Computed values

ordered Zr0.5Ti1.5Cu [#99] was studied in r²SCAN (remark: metallic, and in good metals electrons carry most of the heat), where its B/G ratio equals 2.29, its compressional wave velocity equals 5.72 km/s, its sound velocity vT (shear mode) equals 3.01 km/s, its Debye sound velocity vD equals 3.36 km/s, its Debye temp. equals 396 K and its amorphous limit of the lattice thermal conductivity equals 1.0 W/m·K.
Within r2SCAN+rVV10, Rb3ZnBr5 [Pnma] is found to have a B/G ratio of 1.99, a compressional wave velocity of 2.63 km/s, a sound velocity vT (shear mode) of 1.44 km/s, a Debye sound velocity vD of 1.61 km/s, a Debye temp. of 147 K and an amorphous limit of the lattice thermal conductivity of 0.29 W/m·K.